Compound, Case, Method, Remark, Transition level above valence band of Si0.5Ge0.5 (0/-2) [eV], Transition level below conduction band of Si0.5Ge0.5 (0/-2) [eV], Transition level above valence band of amorphous SiO2 (0/-2) [eV], Transition level below conduction band of amorphous SiO2 (0/-2) [eV]
Si vacancy near the SiO₂/relaxed Si₀.₅Ge₀.₅(001) interface, "z = 4.9 Å into Si₀.₅Ge₀.₅, with z = 0 at interface 2, site surrounded by 2 Ge and 2 Si nearest neighbours", DFT-HSE06, one site in one model; the defect moves or rebonds away from this site; its rebonding leaves an atom further out short of a bond; this method missed its lab check, 0.24, 0.69, 4.49, 2.98